Calculated properties

compound	space group	system	functional	result
La3Se2S	P-3m1, No. 164	O atom occupying a S lattice site (OS), on 1 of 4 sublattice sites	r2SCAN	lattice constant a 4.212 Å; lattice constant c 10.41 Å; mean distance from the doped site to its 6 nearest neighbours 2.731 Å; change in volume per atom -2.695 %
PdSiS3	C2/m, No. 12	Sb atom occupying a Pd lattice site (SbPd), on 1 of 6 sublattice sites	r2SCAN+rVV10	lattice constant a 13.90 Å; lattice constant b 3.426 Å; lattice constant c 9.131 Å; mean distance from the doped site to its 4 nearest neighbours 2.611 Å; change in volume per atom 1.616 %
CaZnSb2	C2/m	Ga substituting for Zn, 1 in 8	r2SCAN	lattice constant a 6.140 Å; lattice constant b 6.147 Å; lattice constant c 11.46 Å; mean distance from the doped site to its 8 nearest neighbours 2.950 Å; change in volume per atom 0.607 %
CuI2Br	P21/m	-	r2SCAN	lattice constant a 4.121 Å; lattice constant b 12.14 Å; lattice constant c 5.386 Å; density 5.032 g/cm³; mean distance to the nearest neighbour 2.505 Å; β of the conventional cell 103.3 °